AuPd2Ba(11-20) surface (R-3m), 11.6 Å thin film
functional: SCAN+rVV10
calculated band gap: 0.00 eV

HgAg2SiS3Te (Cm)
functional: M08-HX
calculated band gap: 3.59 eV

AlGaPt2Sr(100) surface (I-4m2), 10.5 Å thin film
functional: r2SCAN+SOC
calculated band gap: 0.00 eV

NiRu5(10-10) surface (R32), 5.3 Å thin film
functional: HSE06 hybrid DFT
calculated band gap: 0.00 eV

TmRbO2 (R-3m)
functional: HSE06 hybrid DFT
remark: doubtful: the run may have ended in a false, metastable or unconverged electronic or spin state
calculated band gap: 0.00 eV

AuCoS2 (P63/mmc), (11-20) surface, 6.6 Å film
functional: HSE06 hybrid DFT
calculated band gap: 1.03 eV

Hg2MgSSe2(100) surface (Cmc2_1), 12.7 Å thin film
functional: r2SCAN meta-GGA
calculated band gap: 1.55 eV

Hf3Se4 (C2/m), (010) surface, 8.9 Å film
functional: HSE06 hybrid DFT
calculated band gap: 0.00 eV

PbO2(100) surface (Pnma), 8.1 Å thin film
functional: HSE06 hybrid DFT
calculated band gap: 0.79 eV
expt.: bulk PbO2 (β, P42/mnm): optical gap = 1.7 eV

CdSe, (10-10)-oriented film, ~11 Å thick
functional: HSE06@PBE
calculated band gap: 1.94 eV

ordered MgS0.5Se0.5 (Pmmn)
functional: HSE06 hybrid DFT
calculated band gap: 2.85 eV

Mg2Cd2S3Te (P3m1)
functional: HSE06 hybrid DFT
calculated band gap: 1.05 eV

Ni2LaMgP2(11-20) surface (P-3m1), 4.0 Å thin film
functional: DFT (PBEsol)
calculated band gap: 0.00 eV

Ga2AgRh2(100) surface (P4/mbm), 7.1 Å thin film
functional: HSE06 hybrid DFT
calculated band gap: 0.00 eV

ordered In0.6Ga0.4As (C2)
functional: r2SCAN meta-GGA
calculated band gap: 0.36 eV

TeSO4(100) surface (Ima2), 9.9 Å thin film
functional: HSE06 hybrid DFT
calculated band gap: 3.10 eV